compound  symmetry  case  method  remark  result
ilmenite-type ZnGeO3  R-3  -  r2SCAN+rVV10  -  computed maximum bandgap in the neighbourhood of the Fermi energy 3.211 eV; computed HOMO-LUMO energy gap ΔEHL 3.211 eV
hexagonal CsAlF4  P-62m  Ga substituting for Al, 1 in 6  rMS-RPBEl  -  computed maximum bandgap in the neighbourhood of the Fermi energy 7.466 eV; computed HOMO-LUMO energy gap ΔEHL 7.466 eV
Ga4Al3As7  Imm2  S_As center (site 4 of 7), substitution level 1/14  HSE06  -  computed maximum bandgap in the neighbourhood of the Fermi energy 1.540 eV; computed HOMO-LUMO energy gap ΔEHL 0.000 eV
Ba2OsHO6  Cm  -  HSE06  not the ground state; doubtful  computed maximum bandgap in the neighbourhood of the Fermi energy 1.368 eV